| Compound | Space group | Theory | Second-order elastic constant C44 [GPa] | ν_VRH | Speed of sound (longitudinal, polycrystalline) [km s⁻¹] | Isotropic aggregate V_S [km s⁻¹] | θ_D from the mean sound velocity [K] |
|---|---|---|---|---|---|---|---|
| trigonal Cd2MgSSe2 | P3m1, trigonal | PET-OMat-S (machine-learned potential) | 31.18 | 0.281 | 4.379 | 2.416 | 286.9 |
| tetragonal MnPt5Sb | P4/mmm, tetragonal | MACE-MPA-0 (machine-learned potential) | 65.93 | 0.352 | 4.118 | 1.966 | 255.5 |
| tetragonal MnTa2 | I4/mmm, tetragonal | PET-OMat-S (machine-learned potential) | 96.17 | 0.314 | 4.804 | 2.501 | 332.4 |
| trigonal AlCMoNb | P-3m1, trigonal | PET-OMAD-S (machine-learned potential) | 132.3 | 0.242 | 6.734 | 3.927 | 542.1 |